DFT results

According to r²SCAN, CaNiPdSi2 [I-4m2, no. 119] (remark: without LO-TO splitting) has a highest Γ-point phonon frequency of 373 cm⁻¹.